* IrCoAl₂ (P4/mmm), (110) facet, 6.2 Å film: PBE (remark: doubtful) work function 4.96 eV
* Ga₃AlN₄ (P4̄3m), neutral Ga antisite on the Al site, 32-atom cell: PBEsol mean outward shift of the defect site's first shell of neighbours 0.048 Å, largest shift of a host atom 0.048 Å
* YGa₃N₄ (P3m1), Ge substituting for N (site 1 of 4), 25% Ge: HSE06 computed gap between filled and empty levels 0.000 eV
* Ti₉WGe₆ (Amm2), neutral missing Ti atom (site 1 of 4), 32-atom cell: PBE density of states within about 0.4 eV of the Fermi level 0.773 states/eV per atom
* Janus PtSSe, 2D sheet, 1 layer: PBE+D3(BJ) (remark: doubtful) electron affinity 4.10 eV
* Cs2HfCl6 (Fm-3m): rSCAN (remark: doubtful: it includes the strain energy of another functional's geometry) energy of formation -2.32 eV/atom
* PbSnSSe (R3m), (112̄0) facet, 8.4 Å film: revTPSS ionization energy 4.45 eV
* orthorhombic PtSi (Pnma), (010) facet, 5.5 Å film: PET-OMat-S (machine-learned potential) surface energy 1.37 J/m2
* D022 NbAl₃: PW91 density of states within about 0.4 eV of the Fermi level 0.158 states/eV per atom
* Ba₂SrSi₆ (P3̄m1), (112̄0) facet, 6.0 Å film: PET-OMat-S (machine-learned potential) surface energy 0.52 J/m2
* α-GeTe, neutral missing Ge atom, under +1% of biaxial strain in the (0001) plane, 32-atom cell, Te-rich: MACE-MPA-0 (machine-learned potential) (remark: doubtful: it relaxed to a cell whose proportions differ from the given one's by over 8%) defect formation energy -0.02 eV
* Mg₃Zn₂O₅ (C2/m): PBEsol bulk modulus 168 GPa
* Sn₂GeSi (C2/m), (110) facet, 12.2 Å film, hydrogen-capped: r2SCAN computed smallest direct gap 1.068 eV
* Sc3In2AlN6 (P2/m): r2SCAN (remark: doubtful) mean electron mass 0.34 m_e
* MgCdS2 (P3m1), Te substituting for S (next to 1 Cd and 3 Mg), 1 in 18: PBEsol computed widest gap near the Fermi level 1.812 eV, computed gap between filled and empty levels 1.812 eV
* Ge₅Si₇ (P3m1), Ga substituting for Si (site 6 of 7), 1 in 21: revPBE (remark: doubtful: it includes the strain energy of another functional's geometry) substitution energy 0.31 eV